Simulation summary

Within transition-state theory on rev-vdW-DF2//r2SCAN+rVV10, the reaction [C6H5FN]* + HfCl4 → Cl* + [C6H5FN]HfCl3 at a full inhibitor layer of FC6H4NH2 (bound by FC6H4NH2 + OH* → C6H5NF* + H2O; 3.3 per nm²) on a-HfO₂ (6.7 OH/nm²) (1.19 nm² cell, gas at 10 Pa) (remark: not checked against measurements; from a constrained structure, not a true saddle; one patch of a glass that a learned potential made; the constraint may raise the top; with estimated vibrations) is found to have a decadic logarithm of the rate coefficient in s⁻¹ for reaction out of the adsorbed state at 250 °C of 6.8.
The reaction HfCp(NMe2)3 → C11H22HfN3* + H* (by C-H scission; HfCp(NMe2)3 = (cyclopentadienyl)tris(dimethylamido)hafnium) at a full inhibitor layer of butanoic acid (bound by nPrCOOH → C4H7O2* + ½ H2; 6.1 per nm²) on clean Cu(111) (1.48 nm² cell) was studied in optB88-vdW//r2SCAN+rVV10 (remark: not checked against measurements; a surface atom is drawn up, over an unknown barrier; from a constrained structure, not a true saddle; the inhibitors move aside, over an unknown barrier), where its ETS relative to the separated reactants equals 2.68 eV, its surface reaction barrier starting from the adsorbed state equals 3.44 eV and its ETS(inhibited) − ETS(uninhibited), each at its best site equals 3.22 eV.
Within transition-state theory on optB88-vdW//r2SCAN+rVV10, the reaction Hf(NMe2)4 → C8H23HfN4* + H* (by C-H scission; Hf(NMe2)4 = tetrakis(dimethylamido)hafnium) at a full inhibitor layer of CF3C2H4SH (bound by CF3C2H4SH → C3H4SF3* + ½ H2; 6.1 per nm²), less one molecule per cell, on clean W(110) (1.48 nm² cell, gas at 10 Pa) (remark: not checked against measurements; the reference layer relaxed to a lower form; with estimated vibrations) is found to have an Ea(from adsorbed state, 250 °C) in the Arrhenius rate law of 2.31 eV, a decadic logarithm of the rate coefficient in s⁻¹ for reaction out of the adsorbed state at 250 °C of -13.7, a log10 of the reverse rate constant in s⁻¹ at 250 °C of -3.3 and a log10 of the reactive sticking probability at 250 °C of -25.9.
The reaction [C9H21NO3Si]H* + Ru(EtCp)2 → [C9H21NO3Si]Ru(EtCp)* + EtCpH (Ru(EtCp)2 = bis(ethylcyclopentadienyl)ruthenium) at a full inhibitor layer of (3-aminopropyl)triethoxysilane (bound by APTES → SiC9H22NO3* + H*; 1.7 per nm²), less one molecule per cell, on amorphous Si₃N₄ surface with 4.3 NH₂ nm⁻² and 4.3 NH nm⁻² (1.16 nm² cell, gas at 10 Pa) was studied in transition-state theory on HSE06-D3(BJ)//r2SCAN+rVV10 (remark: not checked against measurements; its edge-sharing tetrahedra may be unusually reactive; one patch of a glass that a learned potential made; the slab has a lower form; with estimated vibrations), where its decadic logarithm of the rate coefficient in s⁻¹ for reaction out of the adsorbed state at 250 °C equals -19.9.
Within optB88-vdW//r2SCAN+rVV10, bis(1-dimethylamino-2-propoxo)copper adsorbed on a-SiO₂ (4.1 OH/nm²) (1.45 nm² cell) (remark: not checked against measurements; one patch of a glass that a learned potential made; the slab has a lower form) is found to have an E_ads of the molecule (negative = bound) of -2.25 eV.
The reaction Mo(CO)6 → Mo(CO)5* + CO* at a full inhibitor layer of butanoic acid (bound by nPrCOOH → C4H7O2* + ½ H2; 5.6 per nm²) on clean (100)-oriented TiN surface (1.78 nm² cell, gas at 10 Pa) was studied in transition-state theory on optB88-vdW//r2SCAN+rVV10 (remark: not checked against measurements; from a constrained structure, not a true saddle; its electronic state is in doubt; the final products' energy is unknown; with estimated vibrations), where its log10 of the net rate per site in s⁻¹ at 150 °C, ignoring competing reactions equals -53.8, its log10 of the net rate per site in s⁻¹ at 250 °C, ignoring competing reactions equals -43.9 and its log10 of the net rate per site in s⁻¹ at 350 °C, ignoring competing reactions equals -37.2.
The reaction HfCp(NMe2)3 → C11H22HfN3* + H* (by C-H scission; HfCp(NMe2)3 = (cyclopentadienyl)tris(dimethylamido)hafnium) at a full inhibitor layer of butyl(dimethylamino)dimethylsilane (bound by SiMe2(nBu)(NMe2) → SiC8H20N* + ½ H2; 1.9 per nm²) on clean Ru(0001) (1.57 nm² cell, gas at 10 Pa) was studied in transition-state theory on r2SCAN+rVV10 (remark: not checked against measurements; a product has no bond to the surface, and might desorb; assumes that the H is carried off; the inhibitors move aside, over an unknown barrier; with estimated vibrations), where its log10 of the net rate per site in s⁻¹ at 150 °C, ignoring competing reactions equals -12.3, its log10 of the net rate per site in s⁻¹ at 250 °C, ignoring competing reactions equals -11.3 and its log10 of the net rate per site in s⁻¹ at 350 °C, ignoring competing reactions equals -10.6.